Simulation summary

La2Y2Rh3 (I213)
functional: r2SCAN
V/N: 24.3 Å³/atom